Computed values

| Compound | System | Functional | Remark | Result |
|---|---|---|---|---|
| clean RuAl(110) | surface Ru atom (bonded to 2 H, 6 Al and 4 Ru, and to B of the adsorbate; 0.2 Å above the adsorbate-free surface's top heavy atom) beside reacted B2H6 (split into B2H4 (on Ru) and 2 × H (on Ru)), surface concentration Γ = 1.00 nm⁻² | r2SCAN ΔSCF on r2SCAN+rVV10 geometries | its lab check passed, but had no case like this; its calibration, in a metal, may not carry over; other products may be lower | core-level Ru 3d5/2 binding energy (from the Fermi level, calibrated to one measured line) 279.48 eV |
| Ru(0001), with a quarter layer of O in hcp hollows (2×2) | surface Ru atom (bonded to O and 9 Ru, and to 2 C of the adsorbate; 0.9 Å below the adsorbate-free surface's top heavy atom; one of 3 alike) beside intact adsorbed benzene, coverage 0.99 per nm² | RPBE ΔSCF on r2SCAN+rVV10 geometries | its lab check passed, but had no case like this | core-level Ru 3d5/2 binding energy (from the Fermi level, calibrated to one measured line) 280.07 eV; core-level Ru 3d5/2 binding-energy shift (relative to the substrate's own line) 0.08 eV |